compound & symmetry & case & theory & DOS within ~0.4 eV of E$_{F}$ [states/eV per atom] \\
\hline
NiCo$_{6}$Ti$_{5}$ & Immm & - & MS-PBEl & 0.743 \\
W$_{4}$HfSe$_{5}$Te$_{5}$ & P3m1 & - & rev-vdW-DF2 & 0.503 \\
C$_{4}$N$_{5}$S$_{3}$ & P$\bar{1}$ & P = 3 GPa & rVV10 & 0.159 \\
CdMg$_{2}$Ge$_{4}$O$_{7}$ & R3m & - & DFT-LDA & 0.220 \\